Relaxed structures from a DFT study of the reaction SiH2CH3* → SiH(CH3)* + H* (decomposition of an adsorbed fragment; the group's H moves to a surface Ge atom that is bonded to its site, and its Si atom bonds to a surface Ge atom that is bonded to its site) at neighbouring atoms of two dimers in one row (Ge-SiH2CH3 and Ge-H) on otherwise clean Ge(001)-2×1

They can include metastable forms and reference structures, such as a clean host or a free molecule. Learned potentials proposed many of the starting structures, and made any amorphous part.

A slab (CGe112H38Si), relaxed in r2SCAN+rVV10 with the first 64 atoms held:
152
Lattice="16.001 0 0 0 16.001 0 0 0 27.5" pbc="T T F"
H 2 0.829 6
H 6 0.829 6
H 10.001 0.829 6
H 14.001 0.829 6
H 2 3.171 6
H 6 3.171 6
H 10.001 3.171 6
H 14.001 3.171 6
H 2 4.829 6
H 6 4.829 6
H 10.001 4.829 6
H 14.001 4.829 6
H 2 7.171 6
H 6 7.171 6
H 10.001 7.171 6
H 14.001 7.171 6
H 2 8.83 6
H 6 8.83 6
H 10.001 8.83 6
H 14.001 8.83 6
H 2 11.172 6
H 6 11.172 6
H 10.001 11.172 6
H 14.001 11.172 6
H 2 12.83 6
H 6 12.83 6
H 10.001 12.83 6
H 14.001 12.83 6
H 2 15.172 6
H 6 15.172 6
H 10.001 15.172 6
H 14.001 15.172 6
Ge 2 2 7
Ge 6 2 7
Ge 10.001 2 7
Ge 14.001 2 7
Ge 2 6 7
Ge 6 6 7
Ge 10.001 6 7
Ge 14.001 6 7
Ge 2 10.001 7
Ge 6 10.001 7
Ge 10.001 10.001 7
Ge 14.001 10.001 7
Ge 2 14.001 7
Ge 6 14.001 7
Ge 10.001 14.001 7
Ge 14.001 14.001 7
Ge 0 2 8.414
Ge 4 2 8.414
Ge 8.001 2 8.414
Ge 12.001 2 8.414
Ge 0 6 8.414
Ge 4 6 8.414
Ge 8.001 6 8.414
Ge 12.001 6 8.414
Ge 0 10.001 8.414
Ge 4 10.001 8.414
Ge 8.001 10.001 8.414
Ge 12.001 10.001 8.414
Ge 0 14.001 8.414
Ge 4 14.001 8.414
Ge 8.001 14.001 8.414
Ge 12.001 14.001 8.414
Ge 4.02 0 9.827
Ge 7.942 0 9.825
Ge 12.015 0.002 9.822
Ge 15.942 0.001 9.82
Ge 4.056 3.996 9.815
Ge 7.998 4.002 9.829
Ge 12.048 4.003 9.833
Ge 15.988 3.998 9.82
Ge 4.015 8 9.824
Ge 7.947 8.001 9.825
Ge 12.022 7.999 9.825
Ge 15.941 7.999 9.821
Ge 4.055 12.006 9.815
Ge 7.994 11.999 9.829
Ge 12.038 11.996 9.832
Ge 15.991 12.004 9.818
Ge 1.971 0.002 11.141
Ge 2.031 4.003 11.142
Ge 1.969 8.001 11.143
Ge 9.981 7.999 11.149
Ge 2.031 12.005 11.144
Ge 9.977 15.997 11.146
Ge 10.025 4.035 11.189
Ge 10.018 11.969 11.191
Ge 13.974 0.006 11.321
Ge 6.023 3.984 11.305
Ge 14.032 3.993 11.315
Ge 5.976 8.004 11.323
Ge 13.98 7.991 11.329
Ge 6.018 12.023 11.306
Ge 14.027 12.008 11.303
Ge 5.977 15.997 11.335
Ge 2 2.002 12.529
Ge 10 2.001 12.536
Ge 1.998 6.002 12.535
Ge 1.998 10.003 12.531
Ge 2 14.005 12.534
Ge 9.954 13.999 12.529
Ge 10.043 6.049 12.586
Ge 9.999 9.95 12.58
Ge 5.978 5.977 12.75
Ge 5.978 10.028 12.747
Ge 6 2.001 12.79
Ge 14.006 1.999 12.787
Ge 14.001 5.974 12.778
Ge 14.021 10.022 12.755
Ge 6.014 14.003 12.801
Ge 14.016 14.001 12.768
Ge 0.09 1.87 14.127
Ge 8.086 1.853 14.136
Ge 3.911 2.126 14.125
Ge 11.918 2.129 14.126
Ge 3.918 5.864 14.122
Ge 11.933 5.912 14.134
Ge 8.046 6.029 14.091
Ge 0.08 6.126 14.12
Ge 0.083 9.868 14.121
Ge 8.045 10.005 14.078
Ge 11.944 9.986 14.076
Ge 3.915 10.133 14.115
Ge 3.919 13.867 14.124
Ge 11.914 13.953 14.077
Ge 0.087 14.129 14.128
Ge 8.109 14.098 14.131
Ge 10.968 0.031 14.929
Ge 0.985 4.001 14.913
Ge 9.034 3.953 14.935
Ge 3.029 7.999 14.903
Ge 0.984 11.995 14.909
Ge 3.014 15.994 14.91
Ge 8.695 12.024 15.311
Ge 11.217 11.972 15.36
Ge 8.116 8.022 15.492
Ge 11.945 7.97 15.455
Ge 0.623 0 15.74
Ge 3.378 3.997 15.739
Ge 11.426 4.01 15.718
Ge 0.627 7.996 15.732
Ge 3.376 11.998 15.736
Ge 8.584 15.978 15.745
H 13.25 7.993 16.289
H 8.195 11.99 16.766
Si 10.038 8.099 16.896
H 10.048 9.455 17.523
H 9.929 5.784 17.804
C 10.016 6.784 18.233
H 10.938 6.818 18.817
H 9.173 6.947 18.907

A slab (CGe112H38Si), relaxed in r2SCAN+rVV10 with the first 64 atoms held:
152
Lattice="16.001 0 0 0 16.001 0 0 0 27.5" pbc="T T F"
H 2 0.829 6
H 6 0.829 6
H 10.001 0.829 6
H 14.001 0.829 6
H 2 3.171 6
H 6 3.171 6
H 10.001 3.171 6
H 14.001 3.171 6
H 2 4.829 6
H 6 4.829 6
H 10.001 4.829 6
H 14.001 4.829 6
H 2 7.171 6
H 6 7.171 6
H 10.001 7.171 6
H 14.001 7.171 6
H 2 8.83 6
H 6 8.83 6
H 10.001 8.83 6
H 14.001 8.83 6
H 2 11.172 6
H 6 11.172 6
H 10.001 11.172 6
H 14.001 11.172 6
H 2 12.83 6
H 6 12.83 6
H 10.001 12.83 6
H 14.001 12.83 6
H 2 15.172 6
H 6 15.172 6
H 10.001 15.172 6
H 14.001 15.172 6
Ge 2 2 7
Ge 6 2 7
Ge 10.001 2 7
Ge 14.001 2 7
Ge 2 6 7
Ge 6 6 7
Ge 10.001 6 7
Ge 14.001 6 7
Ge 2 10.001 7
Ge 6 10.001 7
Ge 10.001 10.001 7
Ge 14.001 10.001 7
Ge 2 14.001 7
Ge 6 14.001 7
Ge 10.001 14.001 7
Ge 14.001 14.001 7
Ge 0 2 8.414
Ge 4 2 8.414
Ge 8.001 2 8.414
Ge 12.001 2 8.414
Ge 0 6 8.414
Ge 4 6 8.414
Ge 8.001 6 8.414
Ge 12.001 6 8.414
Ge 0 10.001 8.414
Ge 4 10.001 8.414
Ge 8.001 10.001 8.414
Ge 12.001 10.001 8.414
Ge 0 14.001 8.414
Ge 4 14.001 8.414
Ge 8.001 14.001 8.414
Ge 12.001 14.001 8.414
Ge 4.025 -0.001 9.831
Ge 7.952 0.002 9.834
Ge 12.019 0 9.823
Ge 15.939 0 9.823
Ge 4.054 3.995 9.814
Ge 7.98 4.005 9.829
Ge 12.05 4.004 9.829
Ge 15.989 3.997 9.818
Ge 4.015 8.001 9.821
Ge 7.948 8.001 9.831
Ge 12.024 8 9.823
Ge 15.945 8.001 9.818
Ge 4.055 12.005 9.816
Ge 7.981 11.996 9.83
Ge 12.049 11.995 9.833
Ge 15.988 12.004 9.819
Ge 2.029 3.996 11.142
Ge 1.971 8.002 11.143
Ge 2.029 12.006 11.142
Ge 1.97 15.999 11.141
Ge 10.022 3.976 11.166
Ge 9.994 8.003 11.162
Ge 10.018 12.019 11.171
Ge 9.992 15.998 11.15
Ge 13.971 0 11.326
Ge 6.01 3.972 11.315
Ge 14.03 3.981 11.309
Ge 5.973 8.005 11.322
Ge 13.979 8.006 11.319
Ge 6.013 12.026 11.318
Ge 14.029 12.021 11.314
Ge 5.981 15.998 11.343
Ge 1.994 1.997 12.532
Ge 9.956 1.987 12.546
Ge 1.993 5.999 12.527
Ge 9.972 6.015 12.537
Ge 1.995 10.003 12.528
Ge 1.996 14.003 12.538
Ge 9.963 14.014 12.549
Ge 9.991 9.977 12.553
Ge 5.961 5.982 12.742
Ge 14.012 5.982 12.743
Ge 6.016 1.993 12.81
Ge 13.979 1.996 12.791
Ge 5.974 10.021 12.756
Ge 14.005 10.023 12.757
Ge 6.022 14.005 12.814
Ge 13.977 14.008 12.792
Ge 0.072 1.865 14.12
Ge 8.106 1.909 14.14
Ge 3.911 2.125 14.121
Ge 11.886 2.112 14.123
Ge 3.904 5.862 14.122
Ge 8.04 5.916 14.058
Ge 11.928 5.874 14.064
Ge 0.075 6.121 14.111
Ge 0.077 9.882 14.11
Ge 3.907 10.141 14.125
Ge 8.058 10.091 14.079
Ge 11.926 10.187 14.095
Ge 3.917 13.873 14.125
Ge 11.885 13.891 14.124
Ge 0.07 14.135 14.122
Ge 8.115 14.086 14.146
Ge 10.952 0.001 14.903
Ge 0.974 3.992 14.904
Ge 3.015 8.002 14.894
Ge 0.976 12.01 14.908
Ge 3.008 15.999 14.912
Ge 11.606 8.017 15.128
Ge 8.766 3.954 15.328
Ge 8.39 7.994 15.26
Ge 8.805 12.055 15.349
Ge 11.304 4.022 15.62
Ge 0.614 0 15.736
Ge 8.58 0 15.715
Ge 3.365 3.993 15.735
Ge 0.612 8.001 15.715
Ge 3.367 12.009 15.741
Ge 11.356 12.021 15.704
H 8.135 4.028 16.733
H 8.128 11.984 16.736
Si 10.047 7.882 16.915
H 10.116 6.507 17.485
H 10.074 10.216 17.768
C 10.11 9.221 18.213
H 11.033 9.135 18.79
H 9.263 9.114 18.893

A slab (CGe112H38Si), relaxed in r2SCAN+rVV10 with the first 64 atoms held:
152
Lattice="16.001 0 0 0 16.001 0 0 0 27.5" pbc="T T F"
H 2 0.829 6
H 6 0.829 6
H 10.001 0.829 6
H 14.001 0.829 6
H 2 3.171 6
H 6 3.171 6
H 10.001 3.171 6
H 14.001 3.171 6
H 2 4.829 6
H 6 4.829 6
H 10.001 4.829 6
H 14.001 4.829 6
H 2 7.171 6
H 6 7.171 6
H 10.001 7.171 6
H 14.001 7.171 6
H 2 8.83 6
H 6 8.83 6
H 10.001 8.83 6
H 14.001 8.83 6
H 2 11.172 6
H 6 11.172 6
H 10.001 11.172 6
H 14.001 11.172 6
H 2 12.83 6
H 6 12.83 6
H 10.001 12.83 6
H 14.001 12.83 6
H 2 15.172 6
H 6 15.172 6
H 10.001 15.172 6
H 14.001 15.172 6
Ge 2 2 7
Ge 6 2 7
Ge 10.001 2 7
Ge 14.001 2 7
Ge 2 6 7
Ge 6 6 7
Ge 10.001 6 7
Ge 14.001 6 7
Ge 2 10.001 7
Ge 6 10.001 7
Ge 10.001 10.001 7
Ge 14.001 10.001 7
Ge 2 14.001 7
Ge 6 14.001 7
Ge 10.001 14.001 7
Ge 14.001 14.001 7
Ge 0 2 8.414
Ge 4 2 8.414
Ge 8.001 2 8.414
Ge 12.001 2 8.414
Ge 0 6 8.414
Ge 4 6 8.414
Ge 8.001 6 8.414
Ge 12.001 6 8.414
Ge 0 10.001 8.414
Ge 4 10.001 8.414
Ge 8.001 10.001 8.414
Ge 12.001 10.001 8.414
Ge 0 14.001 8.414
Ge 4 14.001 8.414
Ge 8.001 14.001 8.414
Ge 12.001 14.001 8.414
Ge 7.951 0.001 9.832
Ge 12.017 0 9.822
Ge 15.942 -0.001 9.822
Ge 4.052 3.997 9.815
Ge 7.976 4.002 9.821
Ge 12.047 4.002 9.823
Ge 15.988 3.998 9.819
Ge 4.018 8.002 9.824
Ge 7.956 8 9.831
Ge 12.023 8 9.822
Ge 15.946 8.002 9.82
Ge 4.059 12.004 9.819
Ge 7.987 12 9.828
Ge 12.049 11.998 9.831
Ge 15.985 12.003 9.824
Ge 4.024 15.999 9.83
Ge 2.027 3.997 11.144
Ge 1.973 8.003 11.145
Ge 2.031 12.004 11.144
Ge 1.971 15.998 11.142
Ge 10.014 3.995 11.15
Ge 9.997 8.016 11.162
Ge 10.02 12.008 11.168
Ge 9.99 15.989 11.154
Ge 6.012 3.978 11.315
Ge 14.023 3.989 11.308
Ge 5.98 8.01 11.323
Ge 13.978 8.017 11.321
Ge 6.021 12.021 11.321
Ge 14.025 12.011 11.322
Ge 5.981 15.992 11.342
Ge 13.972 15.989 11.321
Ge 1.996 1.998 12.532
Ge 9.946 1.999 12.519
Ge 1.996 6 12.529
Ge 9.975 6.011 12.526
Ge 1.997 10.003 12.533
Ge 1.997 14.002 12.539
Ge 10.009 9.987 12.556
Ge 9.964 14.007 12.554
Ge 5.961 5.989 12.746
Ge 14.029 5.991 12.746
Ge 6.005 1.991 12.8
Ge 14.009 1.993 12.771
Ge 5.99 10.02 12.769
Ge 13.987 10.019 12.782
Ge 6.026 13.999 12.818
Ge 13.975 14.002 12.797
Ge 11.929 5.969 14.047
Ge 0.082 1.862 14.129
Ge 8.099 1.881 14.124
Ge 11.9 2.014 14.073
Ge 3.909 2.124 14.123
Ge 3.904 5.867 14.126
Ge 8.051 5.963 14.054
Ge 0.086 6.126 14.123
Ge 0.075 9.88 14.116
Ge 3.914 10.142 14.128
Ge 8.089 10.097 14.081
Ge 11.9 10.19 14.121
Ge 11.889 13.834 14.137
Ge 3.919 13.87 14.127
Ge 0.071 14.129 14.123
Ge 8.12 14.065 14.155
Ge 0.979 3.993 14.911
Ge 3.016 8.008 14.904
Ge 0.977 12.005 14.913
Ge 10.932 15.935 14.909
Ge 3.01 15.995 14.914
Ge 11.583 8.047 15.235
Ge 8.673 3.955 15.303
Ge 11.19 4.001 15.331
Ge 8.406 8.016 15.3
Ge 8.834 12.049 15.375
Ge 3.371 3.994 15.738
Ge 0.616 8.006 15.728
Ge 3.369 12.008 15.744
Ge 0.617 15.993 15.741
Ge 8.564 15.992 15.717
Ge 11.382 12.007 15.786
H 8.11 11.987 16.74
H 8.187 4.019 16.761
Si 10.024 7.875 17.002
H 10.054 6.498 17.567
H 9.99 10.204 17.847
C 10.034 9.213 18.3
H 10.946 9.148 18.897
H 9.173 9.094 18.961

A slab (CGe112H38Si), relaxed in r2SCAN+rVV10 with the first 64 atoms held:
152
Lattice="16.001 0 0 0 16.001 0 0 0 27.5" pbc="T T F"
H 2 0.829 6
H 6 0.829 6
H 10.001 0.829 6
H 14.001 0.829 6
H 2 3.171 6
H 6 3.171 6
H 10.001 3.171 6
H 14.001 3.171 6
H 2 4.829 6
H 6 4.829 6
H 10.001 4.829 6
H 14.001 4.829 6
H 2 7.171 6
H 6 7.171 6
H 10.001 7.171 6
H 14.001 7.171 6
H 2 8.83 6
H 6 8.83 6
H 10.001 8.83 6
H 14.001 8.83 6
H 2 11.172 6
H 6 11.172 6
H 10.001 11.172 6
H 14.001 11.172 6
H 2 12.83 6
H 6 12.83 6
H 10.001 12.83 6
H 14.001 12.83 6
H 2 15.172 6
H 6 15.172 6
H 10.001 15.172 6
H 14.001 15.172 6
Ge 2 2 7
Ge 6 2 7
Ge 10.001 2 7
Ge 14.001 2 7
Ge 2 6 7
Ge 6 6 7
Ge 10.001 6 7
Ge 14.001 6 7
Ge 2 10.001 7
Ge 6 10.001 7
Ge 10.001 10.001 7
Ge 14.001 10.001 7
Ge 2 14.001 7
Ge 6 14.001 7
Ge 10.001 14.001 7
Ge 14.001 14.001 7
Ge 0 2 8.414
Ge 4 2 8.414
Ge 8.001 2 8.414
Ge 12.001 2 8.414
Ge 0 6 8.414
Ge 4 6 8.414
Ge 8.001 6 8.414
Ge 12.001 6 8.414
Ge 0 10.001 8.414
Ge 4 10.001 8.414
Ge 8.001 10.001 8.414
Ge 12.001 10.001 8.414
Ge 0 14.001 8.414
Ge 4 14.001 8.414
Ge 8.001 14.001 8.414
Ge 12.001 14.001 8.414
Ge 4.03 0.006 9.837
Ge 7.953 -0.001 9.844
Ge 11.993 0.008 9.841
Ge 15.942 0.005 9.819
Ge 4.059 3.992 9.814
Ge 7.992 3.991 9.823
Ge 12.073 3.984 9.812
Ge 15.986 3.999 9.826
Ge 4.018 8.006 9.816
Ge 7.962 8.009 9.826
Ge 12.049 8.017 9.8
Ge 15.956 8.001 9.814
Ge 4.057 11.998 9.83
Ge 7.956 11.999 9.818
Ge 12.019 11.992 9.838
Ge 15.976 12 9.825
Ge 1.97 0.002 11.14
Ge 10.049 3.944 11.123
Ge 2.034 3.998 11.14
Ge 1.978 7.998 11.141
Ge 10.029 8.01 11.116
Ge 2.02 12.002 11.147
Ge 9.968 0.036 11.22
Ge 9.969 11.968 11.169
Ge 13.968 0.03 11.314
Ge 6.018 3.974 11.308
Ge 14.03 4.005 11.327
Ge 5.975 8.009 11.307
Ge 13.994 7.985 11.308
Ge 14.002 11.997 11.32
Ge 5.989 0.025 11.363
Ge 6.02 11.999 11.353
Ge 10.125 5.979 12.38
Ge 1.986 1.999 12.532
Ge 2.009 5.998 12.53
Ge 1.987 9.998 12.53
Ge 1.991 14.005 12.532
Ge 9.91 13.972 12.536
Ge 9.907 9.972 12.572
Ge 9.917 2.035 12.659
Ge 5.995 5.992 12.709
Ge 14.031 14.017 12.747
Ge 13.972 2.014 12.804
Ge 13.992 6.004 12.785
Ge 5.984 9.977 12.813
Ge 14.017 9.989 12.763
Ge 5.987 14.013 12.804
Ge 6.03 2.028 12.858
Ge 8.191 5.977 13.77
Ge 0.069 1.872 14.123
Ge 3.901 2.135 14.124
Ge 3.935 5.86 14.111
Ge 11.886 5.882 14.068
Ge 0.083 6.125 14.109
Ge 0.082 9.856 14.135
Ge 11.907 9.922 14.063
Ge 3.891 10.123 14.129
Ge 3.896 13.878 14.13
Ge 0.083 14.137 14.132
Ge 11.935 14.106 14.067
Ge 11.906 2.255 14.182
Ge 8.043 9.88 14.221
Ge 8.063 14.142 14.15
Ge 8.072 2.064 14.324
Ge 3 0.01 14.919
Ge 10.9 0.171 14.931
Ge 0.975 4 14.905
Ge 3.017 7.981 14.909
Ge 0.967 11.996 14.91
Ge 11.076 12.026 14.936
Ge 11.218 7.902 15.286
Ge 8.597 12.028 15.314
Ge 8.828 4.256 15.398
Ge 8.727 7.743 15.383
Ge 0.607 0.009 15.745
Ge 3.362 4.001 15.731
Ge 0.624 7.977 15.74
Ge 3.356 12.001 15.737
Ge 8.553 0.025 15.767
Ge 11.382 4.124 15.778
H 5.682 6.156 16.473
H 11.794 7.967 16.713
H 8.389 12.044 16.839
Si 8.102 5.985 17.004
C 6.272 6.085 17.388
H 5.944 5.196 17.932
H 6.064 6.964 18.002
H 8.875 6.035 18.281

A slab (CGe112H38Si), relaxed in r2SCAN+rVV10 with the first 64 atoms held:
152
Lattice="16.001 0 0 0 16.001 0 0 0 27.5" pbc="T T F"
H 2 0.829 6
H 6 0.829 6
H 10.001 0.829 6
H 14.001 0.829 6
H 2 3.171 6
H 6 3.171 6
H 10.001 3.171 6
H 14.001 3.171 6
H 2 4.829 6
H 6 4.829 6
H 10.001 4.829 6
H 14.001 4.829 6
H 2 7.171 6
H 6 7.171 6
H 10.001 7.171 6
H 14.001 7.171 6
H 2 8.83 6
H 6 8.83 6
H 10.001 8.83 6
H 14.001 8.83 6
H 2 11.172 6
H 6 11.172 6
H 10.001 11.172 6
H 14.001 11.172 6
H 2 12.83 6
H 6 12.83 6
H 10.001 12.83 6
H 14.001 12.83 6
H 2 15.172 6
H 6 15.172 6
H 10.001 15.172 6
H 14.001 15.172 6
Ge 2 2 7
Ge 6 2 7
Ge 10.001 2 7
Ge 14.001 2 7
Ge 2 6 7
Ge 6 6 7
Ge 10.001 6 7
Ge 14.001 6 7
Ge 2 10.001 7
Ge 6 10.001 7
Ge 10.001 10.001 7
Ge 14.001 10.001 7
Ge 2 14.001 7
Ge 6 14.001 7
Ge 10.001 14.001 7
Ge 14.001 14.001 7
Ge 0 2 8.414
Ge 4 2 8.414
Ge 8.001 2 8.414
Ge 12.001 2 8.414
Ge 0 6 8.414
Ge 4 6 8.414
Ge 8.001 6 8.414
Ge 12.001 6 8.414
Ge 0 10.001 8.414
Ge 4 10.001 8.414
Ge 8.001 10.001 8.414
Ge 12.001 10.001 8.414
Ge 0 14.001 8.414
Ge 4 14.001 8.414
Ge 8.001 14.001 8.414
Ge 12.001 14.001 8.414
Ge 4.017 0.001 9.819
Ge 12.026 0.001 9.823
Ge 15.955 0.002 9.815
Ge 4.045 3.999 9.823
Ge 7.972 3.999 9.824
Ge 12.062 4 9.827
Ge 15.992 3.997 9.823
Ge 4.008 7.999 9.828
Ge 7.944 8.007 9.841
Ge 12.034 8.002 9.83
Ge 15.962 7.997 9.821
Ge 4.04 12.003 9.821
Ge 7.957 12 9.817
Ge 12.053 12 9.819
Ge 15.996 12.003 9.818
Ge 7.941 15.999 9.828
Ge 1.978 0.002 11.143
Ge 9.984 0.011 11.145
Ge 10.019 4.02 11.136
Ge 10.008 11.992 11.12
Ge 2.022 4.014 11.159
Ge 1.973 7.996 11.166
Ge 9.998 7.999 11.165
Ge 2.019 11.987 11.162
Ge 5.97 0.004 11.329
Ge 13.989 0.011 11.315
Ge 6.012 4.006 11.326
Ge 14.035 3.999 11.326
Ge 5.968 7.998 11.338
Ge 13.996 7.974 11.326
Ge 6.001 12.002 11.326
Ge 14.029 11.993 11.305
Ge 2.001 1.998 12.526
Ge 10.001 2.018 12.535
Ge 10.037 6.006 12.547
Ge 2.026 9.999 12.547
Ge 9.964 10.023 12.545
Ge 1.996 14.006 12.525
Ge 9.928 13.986 12.5
Ge 2.03 5.996 12.553
Ge 14.064 13.999 12.749
Ge 5.979 2.007 12.789
Ge 14.036 1.998 12.79
Ge 5.938 5.992 12.799
Ge 14.037 5.979 12.807
Ge 5.918 10.005 12.787
Ge 14.089 9.997 12.757
Ge 5.972 14.007 12.785
Ge 11.974 9.914 14.044
Ge 11.945 14.008 14.035
Ge 0.114 1.88 14.14
Ge 8.075 1.875 14.124
Ge 3.901 2.142 14.137
Ge 11.939 2.138 14.12
Ge 11.914 5.861 14.12
Ge 8.071 6.017 14.079
Ge 0.121 6.161 14.149
Ge 8.032 9.986 14.072
Ge 3.897 13.867 14.13
Ge 0.111 14.126 14.144
Ge 8.069 14.118 14.1
Ge 3.864 5.952 14.162
Ge 0.13 9.826 14.156
Ge 3.855 10.047 14.158
Ge 3.014 0.004 14.915
Ge 10.927 0.059 14.9
Ge 1.016 4.022 14.902
Ge 1.006 11.977 14.895
Ge 9.043 3.956 14.96
Ge 11.088 11.958 15.007
Ge 8.598 12.032 15.279
Ge 11.694 7.928 15.403
Ge 3.201 8 15.362
Ge 8.339 8.006 15.454
Ge 3.39 4.027 15.724
Ge 11.44 3.993 15.749
Ge 3.38 11.978 15.712
Ge 8.561 15.983 15.724
Ge 0.623 0.005 15.752
Ge 0.646 7.989 15.818
H 3.903 8.006 16.741
H 8.307 12.011 16.79
Si 10.047 8.128 17.064
H 10.067 9.505 17.632
H 9.992 5.805 17.915
C 10.029 6.796 18.369
H 9.159 6.92 19.016
H 10.932 6.856 18.979

A slab (CGe112H40Si), relaxed in r2SCAN+rVV10 with the first 64 atoms held:
154
Lattice="16.001 0 0 0 16.001 0 0 0 27.5" pbc="T T F"
H 2 0.829 6
H 6 0.829 6
H 10.001 0.829 6
H 14.001 0.829 6
H 2 3.171 6
H 6 3.171 6
H 10.001 3.171 6
H 14.001 3.171 6
H 2 4.829 6
H 6 4.829 6
H 10.001 4.829 6
H 14.001 4.829 6
H 2 7.171 6
H 6 7.171 6
H 10.001 7.171 6
H 14.001 7.171 6
H 2 8.83 6
H 6 8.83 6
H 10.001 8.83 6
H 14.001 8.83 6
H 2 11.172 6
H 6 11.172 6
H 10.001 11.172 6
H 14.001 11.172 6
H 2 12.83 6
H 6 12.83 6
H 10.001 12.83 6
H 14.001 12.83 6
H 2 15.172 6
H 6 15.172 6
H 10.001 15.172 6
H 14.001 15.172 6
Ge 2 2 7
Ge 6 2 7
Ge 10.001 2 7
Ge 14.001 2 7
Ge 2 6 7
Ge 6 6 7
Ge 10.001 6 7
Ge 14.001 6 7
Ge 2 10.001 7
Ge 6 10.001 7
Ge 10.001 10.001 7
Ge 14.001 10.001 7
Ge 2 14.001 7
Ge 6 14.001 7
Ge 10.001 14.001 7
Ge 14.001 14.001 7
Ge 0 2 8.414
Ge 4 2 8.414
Ge 8.001 2 8.414
Ge 12.001 2 8.414
Ge 0 6 8.414
Ge 4 6 8.414
Ge 8.001 6 8.414
Ge 12.001 6 8.414
Ge 0 10.001 8.414
Ge 4 10.001 8.414
Ge 8.001 10.001 8.414
Ge 12.001 10.001 8.414
Ge 0 14.001 8.414
Ge 4 14.001 8.414
Ge 8.001 14.001 8.414
Ge 12.001 14.001 8.414
Ge 4.029 0.004 9.84
Ge 7.946 0.003 9.836
Ge 11.993 0.008 9.837
Ge 15.938 0.001 9.823
Ge 4.057 3.991 9.813
Ge 7.984 3.994 9.813
Ge 12.07 3.986 9.804
Ge 15.99 3.998 9.823
Ge 4.018 8.008 9.818
Ge 7.959 8.005 9.817
Ge 12.042 8.015 9.8
Ge 15.953 8.004 9.817
Ge 4.064 11.998 9.833
Ge 7.978 12 9.828
Ge 12.022 11.992 9.842
Ge 15.975 12 9.833
Ge 2.033 3.997 11.142
Ge 10.04 3.961 11.104
Ge 1.978 8.003 11.143
Ge 10.013 8.041 11.104
Ge 2.026 12.002 11.147
Ge 1.969 15.998 11.143
Ge 9.959 0.023 11.195
Ge 9.988 11.977 11.193
Ge 13.962 0.003 11.322
Ge 6.018 3.975 11.307
Ge 14.026 3.997 11.316
Ge 5.98 8.02 11.307
Ge 13.989 8.01 11.312
Ge 14.001 11.993 11.334
Ge 5.992 0.01 11.365
Ge 6.034 11.999 11.353
Ge 10.108 6.002 12.352
Ge 1.988 1.997 12.531
Ge 2.015 6 12.527
Ge 1.992 10.001 12.536
Ge 1.994 14.002 12.539
Ge 9.948 14.004 12.539
Ge 9.922 2.035 12.593
Ge 9.953 9.963 12.579
Ge 5.989 5.999 12.702
Ge 6.023 2.019 12.845
Ge 13.995 2.002 12.787
Ge 14.035 6.004 12.755
Ge 6.01 9.984 12.824
Ge 13.986 9.994 12.8
Ge 6.014 14.003 12.82
Ge 13.999 14.004 12.783
Ge 8.186 5.996 13.764
Ge 11.912 6.007 13.994
Ge 0.077 1.863 14.133
Ge 3.901 2.125 14.124
Ge 11.889 2.062 14.113
Ge 3.937 5.864 14.111
Ge 0.1 6.126 14.116
Ge 0.078 9.86 14.135
Ge 11.863 9.984 14.096
Ge 3.907 10.128 14.13
Ge 3.91 13.869 14.134
Ge 11.888 13.967 14.089
Ge 0.078 14.125 14.135
Ge 8.087 9.919 14.214
Ge 8.11 14.09 14.155
Ge 8.09 2.001 14.274
Ge 0.983 3.994 14.906
Ge 3.024 7.99 14.909
Ge 0.976 11.992 14.918
Ge 3.006 15.997 14.92
Ge 10.9 0.014 14.984
Ge 11.196 4.088 15.315
Ge 11.241 7.946 15.305
Ge 8.699 4.224 15.374
Ge 8.75 7.759 15.372
Ge 8.704 12.016 15.364
Ge 11.202 11.981 15.355
Ge 3.37 3.998 15.729
Ge 0.631 7.985 15.741
Ge 3.366 11.998 15.744
Ge 0.613 15.996 15.748
Ge 8.539 0 15.77
H 5.721 6.137 16.511
H 11.796 4.115 16.733
H 11.812 7.889 16.734
H 8.239 12.035 16.831
H 11.775 12.011 16.782
Si 8.15 6.006 16.997
C 6.328 6.068 17.416
H 6.021 5.172 17.96
H 6.118 6.941 18.037
H 8.957 5.995 18.253
